Calculated properties

| crystal | symmetry | case | method | remark | result |
|---|---|---|---|---|---|
| ordered InSb0.75P0.25 | P-43m, #215 | - | PBEsol+D3(BJ) | doubtful: it includes the strain energy of another functional's geometry | ΔH_mix relative to InP (F-43m) and InSb (F-43m) 33.82 meV atom⁻¹ |
| Ba3RaPd2O6 | C2, #5 | - | PBEsol | - | atomic volume 17.3 A^3/atom |
| NiPtAg2O4 | P2/m, #10 | ε_[010] = +1.5%, uniaxial | r2SCAN | - | strain energy 1.935 meV atom⁻¹; uniaxial stress σ (positive in tension) 3.204 GPa |
| CuPdIn | C2/m, #12 | - | SG4 | - | N(E) within ~0.2 eV of E_F 0.394 states/eV per atom |